Computed values

Task: estimate the rVV10 result for LiCN4H2O [P-1] (remark: doubtful).
Answer: mean electron mass 4.96 electron masses

Task: estimate the r²SCAN+rVV10 result for a two-dimensional structure of AgP$_2$BiSe$_6$ [R-3] (2-layer stack) (remark: doubtful).
Answer: mean electron mass 0.22 electron masses

Task: estimate the HSE06+D3(BJ) result for a two-dimensional structure of Hf$_2$ZrSn$_2$S$_{10}$ [Cm] (2-layer stack).
Answer: mean electron mass 0.47 electron masses

Q: What does r²SCAN+SOC give for Ag$_2$HgGeS$_3$Se [Cm]?
A: The mean electron mass is 0.09 electron masses.

Task: estimate the TASK result for a two-dimensional structure of PbZnTe$_2$ [P3m1] (2-layer stack).
Answer: mean electron mass 0.14 electron masses

Task: estimate the r2SCAN result for Mg$_6$S$_4$TeSe [P1].
Answer: mean electron mass 0.26 electron masses

Q: What does LDA give for MgCdZnSe$_3$ [P6$_3$mc]?
A: The mean electron mass is 0.10 electron masses.

Q: What does r²SCAN+rVV10 give for NaLiMnI$_2$Br$_2$ [C2] (remark: doubtful)?
A: The mean electron mass is 4.61 electron masses.

Q: What does TASK give for HfGeO4 [P4/nbm] (remark: doubtful)?
A: The mean electron mass is 1.10 electron masses.

Q: What does PBEsol give for Rb2Na2Pb4SbAs3 [Cm] (remark: doubtful: the gap is so narrow that the bands may be inverted)?
A: The mean electron mass is 0.24 electron masses.

Task: estimate the LDA result for CuI2Cl [P21/m].
Answer: mean electron mass 2.29 electron masses

Task: estimate the r²SCAN+D3(BJ) result for a two-dimensional structure of SbAt$_3$ [R-3] (2-layer stack).
Answer: mean electron mass 0.25 electron masses

Task: estimate the HSE06 result for ordered Na$_{0.75}$Li$_{0.25}$AuBr$_2$ [R-3m].
Answer: mean electron mass 0.43 electron masses

Q: What does LAK give for ordered CdSe$_{0.25}$S$_{0.5}$Te$_{0.25}$ [Cm]?
A: The mean electron mass is 0.14 electron masses.

Task: estimate the HISS result for a two-dimensional structure of LiTlCl$_4$ [C2/m] (thickness 1 layer).
Answer: mean electron mass 0.61 electron masses

Q: What does PBEsol give for ZrMoO$_5$ [C2/c]?
A: The mean electron mass is 0.96 electron masses.

Task: estimate the mTASK result for a sheet of HfS2 [R-3m] (2 layers).
Answer: mean electron mass 0.45 electron masses

Q: What does r²SCAN+rVV10 give for ordered Pb$_2$CdO$_2$Br$_{0.5}$Cl$_{1.5}$ [P1]?
A: The mean electron mass is 0.47 electron masses.

Q: What does r2SCAN give for ordered Ba$_2$Zn$_{0.25}$Hg$_{0.75}$O$_3$ [P1]?
A: The mean electron mass is 0.62 electron masses.

Task: estimate the r2SCAN result for InMnF$_3$ [C2/m] (remark: not the ground state).
Answer: mean electron mass 0.60 electron masses

Task: estimate the SG4 result for PbCu2O2 [I41/amd].
Answer: mean electron mass 0.33 electron masses

Task: estimate the PBEsol result for AuAlSeS [Cm] (remark: doubtful).
Answer: mean electron mass 0.30 electron masses

Q: What does HSE06+D3(BJ) give for a two-dimensional structure of Sb$_2$SSeI$_2$ [Pm] (3-layer stack)?
A: The mean electron mass is 0.27 electron masses.

Task: estimate the TASK result for Cs$_2$AuP [Cmcm].
Answer: mean electron mass 0.43 electron masses

Q: What does PBEsol give for ordered Ge$_{0.5}$Si$_{0.5}$O$_2$ [P2$_1$/c]?
A: The mean electron mass is 0.35 electron masses.

Q: What does r2SCAN give for ordered AlP$_{0.4}$As$_{0.6}$ [C2] (remark: doubtful)?
A: The mean electron mass is 0.32 electron masses.

Q: What does r²SCAN+D3(BJ) give for InGa$_5$TeSe$_2$S$_3$ [Cm]?
A: The mean electron mass is 0.19 electron masses.

Task: estimate the r²SCAN+D3(BJ) result for a two-dimensional structure of ZrSnTe$_4$ [Cmc2$_1$] (2-layer stack).
Answer: mean electron mass 0.45 electron masses

Q: What does HSE06 give for Sr$_2$SO$_5$ [C2]?
A: The mean electron mass is 1.25 electron masses.

Task: estimate the LDA result for ordered CoSeBr$_{0.75}$Cl$_{0.25}$ [P1].
Answer: mean electron mass 0.48 electron masses

Task: estimate the r²SCAN+D3(BJ) result for a two-dimensional structure of Sn$_2$PtS$_6$ [C2/m] (2-layer stack).
Answer: mean electron mass 0.70 electron masses

Q: What does LDA give for SrCa$_2$Te$_3$ [P-3m1]?
A: The mean electron mass is 0.32 electron masses.